Computed values

When the point defect S_As in As1 K1 Zn1 (No. 187) (1 in every 12 substituted) is calculated with r2SCAN+rVV10 (remark: doubtful), the ΔE_sub is -0.33 eV.